Simulation summary

With HISS, we obtain for an O vacancy with added H and Cl near the interface of Si4O5N2 on Si(001) (0.3 Å into the amorphous Si4O5N2 from interface 1) (remark: one site in one model; its depth differs with its charge; not checked against measurements) an energy of the passivation reaction with H2 and Cl2 molecules as atom reservoirs, Fermi level at the mid-gap of Si, exothermic < 0 of -1.88 eV and a passivation reaction energy (negative if exothermic) from HCl (Fermi level at mid-gap of Si) of -0.86 eV.